DFT results

formula  space group  system  functional  theoretical density [g cm⁻³]  cohesive energy per atom [eV per atom]  D(EF) [per eV per atom]
Re₅Os₃Pd₄ intermetallic  P3m1, no. 156  NM calculation  r2SCAN meta-GGA  18.33  6.57  0.83